With r2SCAN, we obtain for Sr6CaZrB6O18 (R-3) a principal EFG component Vzz at the Sr site of -6.14 ×10²¹ V/m², a Sr quadrupolar asymmetry parameter ηQ of 0.86, a size of the Sr NMR quadrupolar coupling CQ of 45.3 MHz, a Sr NQR frequency ν_NQR (highest line) of 7.07 MHz, a principal EFG component Vzz at the Ca site of -1.04 ×10²¹ V/m² and a Ca quadrupolar asymmetry parameter ηQ of 0.00.

With r2SCAN+U+rVV10, we obtain for K5TiCl8 (Cmmm) a principal EFG component Vzz at the Ti site of 8.43 ×10²¹ V/m², a Ti quadrupolar asymmetry parameter ηQ of 0.33, a size of the Ti NMR quadrupolar coupling CQ of 50.4 MHz and a Ti NQR frequency ν_NQR (highest line) of 10.7 MHz.

Calculations on C12H24CdCl6N4O2 (P-1) with r2SCAN+rVV10 yield a principal EFG component Vzz at the Cd site of 4.84 ×10²¹ V/m², a Cd quadrupolar asymmetry parameter ηQ of 0.61, a principal EFG component Vzz at the O site of -13.6 ×10²¹ V/m², an O quadrupolar asymmetry parameter ηQ of 0.79, a size of the O NMR quadrupolar coupling CQ of 8.41 MHz and an O NQR frequency ν_NQR (highest line) of 2.30 MHz.

Calculations on TaNaSeS (P6_3mc) with r2SCAN yield a principal EFG component Vzz at the Na site of -0.87 ×10²¹ V/m², a Na quadrupolar asymmetry parameter ηQ of 0.00, a size of the Na NMR quadrupolar coupling CQ of 2.18 MHz, a Na NQR frequency ν_NQR (highest line) of 1.09 MHz, a principal EFG component Vzz at the Ta site of -8.13 ×10²¹ V/m² and a Ta quadrupolar asymmetry parameter ηQ of 0.00.

With r2SCAN, we obtain for Sc5ZrRu4 (P4/mmm) a principal EFG component Vzz at the Zr site of -1.82 ×10²¹ V/m², a Zr quadrupolar asymmetry parameter ηQ of 0.00, a size of the Zr NMR quadrupolar coupling CQ of 7.73 MHz and a Zr NQR frequency ν_NQR (highest line) of 2.32 MHz.

With r2SCAN+rVV10, we obtain for Fe2La2I (P6_3/mmc) a principal EFG component Vzz at the I site of 9.85 ×10²¹ V/m², an I quadrupolar asymmetry parameter ηQ of 0.10, a size of the I NMR quadrupolar coupling CQ of 164 MHz and an I NQR frequency ν_NQR (highest line) of 49.1 MHz.

Calculations on AcHI (R-3m) with r2SCAN+rVV10 yield a principal EFG component Vzz at the Ac site of 0.61 ×10²¹ V/m², an Ac quadrupolar asymmetry parameter ηQ of 0.00, a principal EFG component Vzz at the H site of 0.02 ×10²¹ V/m², a principal EFG component Vzz at the I site of 4.65 ×10²¹ V/m², an I quadrupolar asymmetry parameter ηQ of 0.00 and a size of the I NMR quadrupolar coupling CQ of 77.4 MHz.

Calculations on CuCo3La2Ge4 (P-4m2) with r2SCAN yield a principal EFG component Vzz at the La site of 5.77 ×10²¹ V/m², a La quadrupolar asymmetry parameter ηQ of 0.43, a size of the La NMR quadrupolar coupling CQ of 28.7 MHz, a La NQR frequency ν_NQR (highest line) of 6.03 MHz, a principal EFG component Vzz at the Cu site of 0.59 ×10²¹ V/m² and a Cu quadrupolar asymmetry parameter ηQ of 0.00.

With r2SCAN+rVV10, we obtain for C12H12BrPS (P-1) a principal EFG component Vzz at the P site of 2.39 ×10²¹ V/m², a P quadrupolar asymmetry parameter ηQ of 0.70, a principal EFG component Vzz at the S site of 19.6 ×10²¹ V/m², a S quadrupolar asymmetry parameter ηQ of 0.03, a size of the S NMR quadrupolar coupling CQ of 32.8 MHz and a S NQR frequency ν_NQR (highest line) of 16.4 MHz.

Calculations on Ga8Mn4Ca (I4/mmm) with r2SCAN yield a principal EFG component Vzz at the Ca site of 2.16 ×10²¹ V/m², a Ca quadrupolar asymmetry parameter ηQ of 0.05, a size of the Ca NMR quadrupolar coupling CQ of 2.14 MHz, a Ca NQR frequency ν_NQR (highest line) of 0.457 MHz, a principal EFG component Vzz at the Mn site of -4.85 ×10²¹ V/m² and a Mn quadrupolar asymmetry parameter ηQ of 0.38.

Calculations on Zr2Pd3Pt3 (Pmmm) with r2SCAN yield a principal EFG component Vzz at the Zr site of -1.61 ×10²¹ V/m², a Zr quadrupolar asymmetry parameter ηQ of 0.91, a size of the Zr NMR quadrupolar coupling CQ of 6.85 MHz and a Zr NQR frequency ν_NQR (highest line) of 1.84 MHz.

Calculations on Al2PdZr (Pnma) with r2SCAN yield a principal EFG component Vzz at the Zr site of -0.99 ×10²¹ V/m², a Zr quadrupolar asymmetry parameter ηQ of 0.14, a size of the Zr NMR quadrupolar coupling CQ of 4.20 MHz, a Zr NQR frequency ν_NQR (highest line) of 1.25 MHz, a principal EFG component Vzz at the Pd site of 2.22 ×10²¹ V/m² and a Pd quadrupolar asymmetry parameter ηQ of 0.25.

With r2SCAN, we obtain for Mg6RhAg2 (P-3m1) a principal EFG component Vzz at the Rh site of 0.21 ×10²¹ V/m², a Rh quadrupolar asymmetry parameter ηQ of 0.00, a principal EFG component Vzz at the Ag site of -0.83 ×10²¹ V/m² and an Ag quadrupolar asymmetry parameter ηQ of 0.00.

With r2SCAN+rVV10, we obtain for BiInMg2 (P2_1/m) a principal EFG component Vzz at the In site of 10.7 ×10²¹ V/m², an In quadrupolar asymmetry parameter ηQ of 0.16, a size of the In NMR quadrupolar coupling CQ of 199 MHz, an In NQR frequency ν_NQR (highest line) of 33.1 MHz, a principal EFG component Vzz at the Bi site of 41.8 ×10²¹ V/m² and a Bi quadrupolar asymmetry parameter ηQ of 0.06.

With r2SCAN, we obtain for Ga2K2As2O7 (Imm2) a principal EFG component Vzz at the Ga site of -2.78 ×10²¹ V/m², a Ga quadrupolar asymmetry parameter ηQ of 0.72, a size of the Ga NMR quadrupolar coupling CQ of 11.5 MHz, a Ga NQR frequency ν_NQR (highest line) of 6.22 MHz, a principal EFG component Vzz at the As site of -24.6 ×10²¹ V/m² and an As quadrupolar asymmetry parameter ηQ of 0.12.

With r2SCAN+rVV10, we obtain for Ba2Pd4BiSb3 (P-4m2) a principal EFG component Vzz at the Ba site of 2.01 ×10²¹ V/m², a Ba quadrupolar asymmetry parameter ηQ of 0.36, a size of the Ba NMR quadrupolar coupling CQ of 11.5 MHz, a Ba NQR frequency ν_NQR (highest line) of 5.86 MHz, a principal EFG component Vzz at the Bi site of -61.6 ×10²¹ V/m² and a Bi quadrupolar asymmetry parameter ηQ of 0.00.

With r2SCAN, we obtain for Ga2Zr5Si (I4/mcm) a principal EFG component Vzz at the Ga site of -4.62 ×10²¹ V/m², a Ga quadrupolar asymmetry parameter ηQ of 0.68, a size of the Ga NMR quadrupolar coupling CQ of 19.1 MHz, a Ga NQR frequency ν_NQR (highest line) of 10.3 MHz, a principal EFG component Vzz at the Si site of 0.76 ×10²¹ V/m² and a Si quadrupolar asymmetry parameter ηQ of 0.00.

Calculations on Sr2CuAu6Sn (C2/m) with r2SCAN yield a principal EFG component Vzz at the Sr site of 1.23 ×10²¹ V/m², a Sr quadrupolar asymmetry parameter ηQ of 0.22, a size of the Sr NMR quadrupolar coupling CQ of 9.08 MHz, a Sr NQR frequency ν_NQR (highest line) of 1.51 MHz, a principal EFG component Vzz at the Cu site of -3.79 ×10²¹ V/m² and a Cu quadrupolar asymmetry parameter ηQ of 0.29.

Calculations on CaSHBr (P6_3mc) with r2SCAN+rVV10 yield a principal EFG component Vzz at the Ca site of 1.31 ×10²¹ V/m², a Ca quadrupolar asymmetry parameter ηQ of 0.00, a size of the Ca NMR quadrupolar coupling CQ of 1.29 MHz, a Ca NQR frequency ν_NQR (highest line) of 0.276 MHz, a principal EFG component Vzz at the H site of 2.25 ×10²¹ V/m² and a H quadrupolar asymmetry parameter ηQ of 0.00.

With r2SCAN, we obtain for Ba2Pt4Ge3Bi (P-4m2) a principal EFG component Vzz at the Ba site of 2.55 ×10²¹ V/m², a Ba quadrupolar asymmetry parameter ηQ of 0.73, a size of the Ba NMR quadrupolar coupling CQ of 14.5 MHz, a Ba NQR frequency ν_NQR (highest line) of 7.89 MHz, a principal EFG component Vzz at the Bi site of -39.7 ×10²¹ V/m² and a Bi quadrupolar asymmetry parameter ηQ of 0.00.

With r2SCAN, we obtain for SrPO3F (P21/c) a principal EFG component Vzz at the F site of 16.4 ×10²¹ V/m² and a F quadrupolar asymmetry parameter ηQ of 0.10.

Calculations on Sr3AsP (P2_1/c) with r2SCAN+rVV10 yield a principal EFG component Vzz at the As site of -2.60 ×10²¹ V/m², an As quadrupolar asymmetry parameter ηQ of 0.53, a size of the As NMR quadrupolar coupling CQ of 19.6 MHz, an As NQR frequency ν_NQR (highest line) of 10.2 MHz, a principal EFG component Vzz at the P site of 2.34 ×10²¹ V/m² and a P quadrupolar asymmetry parameter ηQ of 0.63.

With r2SCAN, we obtain for Sn3Nb2Zr3 (P6_3/mcm) a principal EFG component Vzz at the Zr site of -3.52 ×10²¹ V/m², a Zr quadrupolar asymmetry parameter ηQ of 0.73, a size of the Zr NMR quadrupolar coupling CQ of 15.0 MHz, a Zr NQR frequency ν_NQR (highest line) of 4.15 MHz, a principal EFG component Vzz at the Nb site of -6.77 ×10²¹ V/m² and a Nb quadrupolar asymmetry parameter ηQ of 0.00.

Calculations on FeSc2B6 (Pbam) with r2SCAN yield a principal EFG component Vzz at the Fe site of -3.25 ×10²¹ V/m² and a Fe quadrupolar asymmetry parameter ηQ of 0.90.